Calculated properties

P on C's site in 3C-SiC (F-43m) (charge +1) was studied in r²SCAN, where its separation between the phosphorus atom and each of its 4 nearest silicon atoms equals 2.14 Å and its P–Si bond-stretching force constant (4 nearest Si neighbours) equals 14.3 eV/Å².
A P(N) center in β-silicon nitride (P6_3/m) (6h N site, charge +1, 1 unpaired electron) was studied in r²SCAN, where its separation between the phosphorus atom and each of its 2 nearest silicon atoms equals 2.10 Å, its P–Si bond-stretching force constant (2 nearest Si neighbours) equals 17.4 eV/Å², its P–Si distance (3rd nearest Si atom) equals 2.15 Å and its P–Si stretching force constant for the 3rd nearest Si atom equals 12.7 eV/Å².